Simulation summary

| Formula | Symmetry | Case | Method | Result |
|---|---|---|---|---|
| monoclinic ordered Ge0.5Si0.5O2 | P21/c | - | AM05 | calculated direct gap Eg,dir 2.920 eV |
| trigonal ordered Ga0.5Al1.5NP | P3m1 | indium substitutional on gallium, 1-in-4 replacement | r²SCAN | lattice parameter a 3.526 angstrom; unit cell dimension c 11.60 angstrom; avg. dopant–NN distance (4 neighbors) 2.211 angstrom; per-atom volume change ΔV/V0 1.808 % |